At the r2SCAN level, B2 NiMn in Pm-3m, cubic (at 8 GPa) shows a theoretical Eg of 0.00 eV. Measurements on NiMn (L1_0, P4/mmm) at ambient pressure find a band gap of 0 eV (a metal, no gap). According to PBE+U, K5Mn2FeO6 in I-42d has a volume per atom of 19.2 Å^3/atom. According to PBE, Ge2 O6 Pb1 Sr1 in P4/mmm, tetragonal (remark: doubtful) has a near-Fermi-level density of states (DOS, window half-width ≈ 0.2 eV) of 0.011 states/eV per atom. At the PBE+D4 level, As1 Cu1 Li2 in Fm-3m, cubic (remark: without LO-TO splitting) shows a highest-frequency Γ mode without LO–TO splitting of 405 1/cm.